Calculated properties

LiPd<sub>2</sub>Ti (I4/mmm)
functional: DFT (r2SCAN)
calculated bandgap: 0.0 eV

Na2Al2O(BO3)2 (P312)
functional: DFT (r2SCAN)
calculated direct gap E<sub>g</sub>^dir: 5.11 eV

GeS<sub>2</sub>Zn (Pnma)
functional: DFT (r2SCAN)
mass per unit volume: 3.85 g/cm3
E<sub>hull</sub> (compound itself excluded from the hull): 64 meV atom⁻¹
energy of cohesion: 3.39 eV atom⁻¹

RbTlC4O4 (C2/m)
functional: HSE06, on the structure from r2SCAN, of the electrons alone, at long wavelengths
HSE06 birefringence: 0.300
refractive index from the HSE06 hybrid functional: 1.721

AsK<sub>2</sub>Na (Cmcm)
functional: hybrid DFT (HSE06)
cell volume per atom: 34 A^3/atom

Na3TlCl4 (Pm-3m)
functional: DFT (r2SCAN)
net spin moment: 0.0 μB/atom

AlNaS<sub>2</sub> (I-42d)
functional: r2SCAN+rVV10
calculated bandgap: 4.3 eV

SrSnP (P4/nmm)
functional: DFT (r2SCAN)
mass per unit volume: 4.58 g/cm3
E<sub>hull</sub> (compound itself excluded from the hull): -25 meV atom⁻¹
energy of cohesion: 3.69 eV atom⁻¹
electronic density of states at the Fermi level N(E<sub>F</sub>): 0.28 per eV per atom

PtRb<sub>2</sub>Se<sub>2</sub> (Immm), temperature: 300
functional: Boltzmann equation in PET-MAD, on a structure that the potential relaxed and DFT didn't
average κ<sub>L</sub> at 300 K (MLIP, BTE): 2.01 W/m·K
κ<sub>L</sub> along the highest-κ<sub>L</sub> direction (BTE, MLIP, 300 K): 4.03 W/m·K
lattice contribution to the thermal conductivity at 300 K, minimized over direction (Boltzmann equation, ML interatomic potential): 0.98 W/m·K
anisotropy factor κ<sub>lat</sub>(max)/κ<sub>lat</sub>(min) at T = 300 K from the BTE with MLIP force constants: 4.13
average isotopically pure lattice thermal conductivity at 300 K (BTE, machine-learning potential): 2.03 W/m·K
average phonon broadening relative to mode frequency at 300 K from the BTE with a machine-learning force field: 2.4 %

CaN<sub>3</sub>Ti<sub>2</sub> (P-3m1)
functional: DFT (r2SCAN)
r2SCAN square-wire resistivity ρ (w = 8 nm, T = 300 K): 71.4 μΩ cm

Cd<sub>5</sub>Cl<sub>10</sub>S<sub>4</sub>Zr<sub>2</sub> (P-3m1)
functional: a calculation of effective masses (r2SCAN on HSE06+D3's structure, without spin-orbit coupling)
⟨m<sub>h</sub>*⟩: 3.13 m_e
conduction-band density of states effective mass: 2.26 m_e
lightest principal electron mass: 0.65 m_e
splitting between the lowest and next conduction bands at the conduction band minimum: 0.04 eV
valence-band DOS effective mass: 4.78 m_e
effective hole mass m<sub>h</sub>* along the direction of smallest mass: 2.09 m_e

Cu<sub>4</sub>ITe<sub>4</sub> (Immm)
functional: r2SCAN+rVV10
mass per unit volume: 6.78 g/cm3
E<sub>hull</sub> (compound itself excluded from the hull): 35 meV atom⁻¹
energy of cohesion: 3.18 eV atom⁻¹
electronic density of states at the Fermi level N(E<sub>F</sub>): 0.36 per eV per atom